monoclinic ordered SrCuCrTe0.5S2.5 (Pm, No. 6); PBEsol; bulk modulus B_0 62 GPa
WO3 (Pm-3m), +3% shear strain between [110] and [001]; PBEsol; energy difference ΔE with respect to the unstrained lattice 2.565 meV per atom; shear stress σ_s 2.097 GPa
rhombohedral FeRu2LaO6 (R3, No. 146); r2SCAN; net magnetic moment μ 0.70 μB/atom
PtWTe4 (R-3m); OFR2; density of states N(E) averaged over approximately E_F ± 0.2 eV 0.365 states/eV per atom
tetragonal Ta2TiSi2 (P4/mbm, No. 127); r2SCAN-L; calculated E_gap 0.00 eV
InPS (C2/m); HSE06+D3(BJ); calculated E_gap 1.56 eV
trigonal Ge3S2Te4 (P3m1, No. 156); vdW-DF3-opt2; density of states N(E) averaged over approximately E_F ± 0.2 eV 0.712 states/eV per atom
triclinic C6H3I2NTe3 (P-1, No. 2); r2SCAN (remark: doubtful: it includes the strain energy of another functional's geometry); enthalpy of formation 0.27 eV per atom